Computed values

Task: estimate the PET-OMAD-S (machine-learned potential) result for a neutral Ti vacancy defect (VTi) (13-fold site) in Zr₆Ti₁₂O [R3̄m] (38 atoms per supercell, pure elements as reference).
Answer: formation energy 1.94 eV

Q: What does hybrid DFT (HSE06) give for a neutral Rh vacancy defect (VRh) (site 1 of 3) in Ba₂Rh₅Ge₄ [Fmmm] (33 atoms per supercell, pure elements as reference) (remark: doubtful: it includes the strain energy of another functional's geometry)?
A: The formation energy is 2.19 eV.

Task: estimate the r2SCAN+D3(BJ) result for a neutral Zn-on-Sc antisite (ZnSc) (next to 4 Al, 3 Pd and 1 Zn) in Sc₄PdZnAl₂ [R3̄m] (32 atoms per supercell, pure elements as reference).
Answer: formation energy 0.83 eV

Task: estimate the DFT (PBEsol) result for a neutral O vacancy defect (VO) (4-fold site) in CaMgTi₂O₆ [R3] (40 atoms per supercell, pure elements as reference).
Answer: formation energy 5.75 eV

Q: What does r2SCAN+rVV10 give for the neutral O interstitial (Oᵢ) in Mg₂WRh₃ [P4/mmm] (24 atoms per supercell, pure elements as reference) (remark: doubtful: it includes the strain energy of another functional's geometry)?
A: The formation energy is -2.44 eV.

Q: What does WC give for a neutral native Mo interstitial (Moᵢ) in TlMo₂O₂Cl₇ [P1̄] (24 atoms per supercell, pure elements as reference) (remark: doubtful: it includes the strain energy of another functional's geometry)?
A: The formation energy is 1.22 eV.

Q: What does MACE-MPA-0 (machine-learned potential) give for a neutral Ca-on-Cu antisite (CaCu) in CaMg₂Cu₂ [I4/mmm] (25 atoms per supercell, pure elements as reference)?
A: The formation energy is 1.47 eV.

Task: estimate the HSE06+D3(BJ) result for a neutral Se-on-Ga antisite (SeGa) in In₃GaTeSe₃ [Pmn2₁] (32 atoms per supercell, pure elements as reference) (remark: doubtful: it includes the strain energy of another functional's geometry).
Answer: formation energy 2.02 eV

Task: estimate the DFT (r2SCAN) result for a neutral S vacancy defect (VS) (3-fold site) in Fe₃S₈ [R3̄] (33-atom supercell, S-rich conditions) (remark: doubtful: it includes the strain energy of another functional's geometry).
Answer: formation energy 2.00 eV

Q: What does hybrid DFT (HSE06) give for a neutral Sc vacancy defect (VSc) in ScRh₄Ga₃ [R3̄m] (32 atoms per supercell, pure elements as reference) (remark: doubtful: it includes the strain energy of another functional's geometry)?
A: The formation energy is 3.04 eV.

Q: What does TM give for a neutral Ni vacancy defect (VNi) in Ti₂RhNiSb₂ [R3m] (24 atoms per supercell, pure elements as reference) (remark: doubtful: it includes the strain energy of another functional's geometry)?
A: The formation energy is 1.06 eV.

Q: What does DFT (r2SCAN) give for a neutral native Se interstitial (Seᵢ) in Y₈Si₃Te₃Se [R3̄m] (30 atoms per supercell, pure elements as reference)?
A: The formation energy is -5.09 eV.